formula, case, functional, remark, Zn-O bond length (min) [Å], max. Zn-O bond distance [Å]
hydroxylated wz-ZnO(0001) (5.6 μ-OH nm⁻²), "surface Zn atom (bonded to 4 O; 1.4 Å below the adsorbate-free surface's top heavy atom) beside the adsorbed product of the step O-ZnEt* + OH → O-Zn(OH)* + Et (earlier: ZnEt2 binds at O-H and loses Et as C2H6), coverage 0.92 per nm²", r2SCAN+rVV10, the slab has an unscreened polarization field; the product may have lower forms, 1.95, 2.10